Compound; Space group; Case; Theory; Remark; e²qQ/h (⁹¹Zr) [MHz]; Quadrupolar asymmetry parameter ηQ
monoclinic ZrO₂; #14; Fe at the Zr position, charge 0, spin 2, about C1 symmetry, nucleus: Zr with 7 O at 2.04 to 2.27 Å, 3.15 Å from the atom with the most spin; HSE; "not checked against measurements; the ground state is unsure"; -21.9; 0.18